Calculated properties

With r²SCAN, we obtain for a neutral hafnium vacancy defect in HfMnIr2 [Pmmm] (32-atom supercell) an average DOS within approximately ±0.4 eV of the Fermi level of 0.453 states/eV per atom, a total spin magnetic moment of the cell of 0.000 μ_B and a largest atomic spin magnetic moment of 3.983 μ_B.
With PBEsol, we obtain for Ti3Te5 [P-1] an average DOS within approximately ±0.4 eV of the Fermi level of 0.657 states/eV per atom.
Calculations on a neutral oxygen vacancy defect in Cu6SnO8 [Fm-3m] (30-atom supercell) with MS-B86bl yield an average DOS within approximately ±0.4 eV of the Fermi level of 0.433 states/eV per atom.
With SOGGA, we obtain for TiTaMo4 [Cmmm] an average DOS within approximately ±0.4 eV of the Fermi level of 0.655 states/eV per atom.